Simulation summary

Crystal; Symmetry; Case; Theory; Result
cobalt monosilicide; No. 198; Ge randomly substituted for Si, defect-to-lattice-site ratio 6.2:100, corresponding to 12% of the silicon positions; PBEsol; "d_min(Ge–Ge) 2.75 angstrom; minimum Ge–Si nearest-neighbor distance 2.71 angstrom; minimum Ge–Co nearest-neighbor distance 2.31 angstrom; d_min(Si–Si) 2.68 angstrom; minimum Si–Co nearest-neighbor distance 2.26 angstrom; d_min(Co–Co) 2.65 angstrom"
MoSi2; I4/mmm; randomly placed Ge atoms on Si sites, 5.8 per 100 lattice sites, or 9% of the Si sites; PBEsol; "d_min(Ge–Ge) 2.64 angstrom; minimum Ge–Mo nearest-neighbor distance 2.59 angstrom; minimum Ge–Si nearest-neighbor distance 2.60 angstrom; d_min(Mo–Mo) 3.17 angstrom; minimum Mo–Si nearest-neighbor distance 2.55 angstrom; d_min(Si–Si) 2.56 angstrom"